Computed values

We ran PBEsol on MnCo3PbGa3 in R3 (+2% biaxial strain in the (0001) plane) and found that its V/N is 14.0 Å3/atom.

We ran PBE on CsCrP2Te7 in C2 and found that its V/N is 40.2 Å3/atom.